{"compound": "freestanding HfO2 membrane with (110) faces and 8 cation layers, derived from the polar oIII polymorph (Pca2_1)", "system": "polar axis c, with 1 × (O added as a peroxide) on each face per 36 Å² cell", "method": "one-shot HSE06 on r2SCAN+rVV10 orbitals and geometries", "remark": "not checked against measurements", "change in ionisation energy from the bare film (from the bulk band edge, mean of both faces) [eV]": 1.20}
{"compound": "vacuum-separated Hf0.5Zr0.5O2 (011) slab containing 8 cation layers and constructed from the monoclinic structure (space group P21/c)", "system": "Hf and Zr in alternate planes, with 1 NH3 taken up on each face per 38 Å² cell", "method": "one-shot HSE06 on r2SCAN+rVV10 orbitals and geometries", "remark": "not checked against measurements; sensitive to the arrangement of H", "change in ionisation energy from the bare film (from the bulk band edge, mean of both faces) [eV]": -0.17}